film of fcc silver(100) on fcc gold(100), coincidence cell 3 by r2SCAN+rVV10 -> work of separation 2.81 J m-2, shortest film–substrate distance 2.89 Å, contact potential V_c -0.850 eV
film of cubic barium oxide (100) on trigonal Cs₂PtC₂(112̄0) by r2SCAN+rVV10 -> work of separation 0.432 J m-2, shortest film–substrate distance 3.07 Å, interface dipole barrier 0.163 eV
film of tetragonal potassium tetrafluoroaluminate (001) on spinel zinc thioaluminate (100) by r2SCAN+rVV10 -> work of separation 0.160 J m-2, shortest film–substrate distance 3.05 Å, interface dipole barrier -0.482 eV
film of cubic boron phosphide (110) on rhombohedral lanthanum aluminate (101̄4) by r2SCAN+rVV10 -> work of separation 1.84 J m-2, shortest film–substrate distance 1.49 Å, interface dipole barrier 1.74 eV
P63/mmc MoS2(0001) on Fm-3m PbF2(111) by r2SCAN+rVV10 -> work of separation 0.301 J m-2, shortest film–substrate distance 3.01 Å, interface dipole barrier -0.0834 eV
film of hexagonal gallium(II) sulfide (0001) on trigonal GST(0001) by r2SCAN+rVV10 -> work of separation 0.216 J m-2, shortest film–substrate distance 3.67 Å, interface dipole barrier -0.00981 eV
P6/mmm MgB2(0001) on I4/mcm W5Si3(101), fit 2 by r2SCAN+rVV10 -> work of separation 4.41 J m-2, shortest film–substrate distance 2.05 Å, contact potential V_c 0.879 eV
film of perovskite yttrium chromite (100) on cubic carbon(100) by r2SCAN+rVV10 -> work of separation 2.57 J m-2, shortest film–substrate distance 1.42 Å, interface dipole barrier -1.31 eV
film of trigonal tin disulfide (0001) on monoclinic vanadium pentoxide (001) by r2SCAN+rVV10 -> work of separation 0.193 J m-2, shortest film–substrate distance 3.16 Å, interface dipole barrier -0.523 eV
film of orthorhombic magnesium tetraboride (100) on hexagonal molybdenum diselenide (0001) by r2SCAN+rVV10 -> work of separation 0.468 J m-2, shortest film–substrate distance 2.84 Å
I-4 Zr3Te(110) on Fm-3m Rb2Se(110) by r2SCAN+rVV10 (remark: this method failed a lab check: work of separation) -> work of separation 1.07 J m-2
film of fcc aluminum(110) on cubic potassium zinc fluoride (110), coincidence cell 2 by r2SCAN+rVV10 (remark: this method failed a lab check: work of separation) -> work of separation 1.26 J m-2
film of cubic iron(110) on cubic copper(I) iodide (110) by r2SCAN+rVV10 (remark: this method failed a lab check: work of separation) -> work of separation 1.48 J m-2
Fm-3m NaBr(110) on P42/mmc PtS(100), fit 3 by r2SCAN+rVV10 -> work of separation 0.700 J m-2, shortest film–substrate distance 2.52 Å, interface dipole barrier -0.718 eV
film of rock-salt magnesium oxide (100) on cubic cadmium telluride (110), coincidence cell 2 by r2SCAN+rVV10 -> work of separation 0.232 J m-2, shortest film–substrate distance 3.18 Å, interface dipole barrier -0.219 eV
film of body-centered tetragonal indium(101) on zinc-blende zinc telluride (111)B, coincidence cell 2 by r2SCAN+rVV10 (remark: this method failed a lab check: work of separation) -> work of separation 0.741 J m-2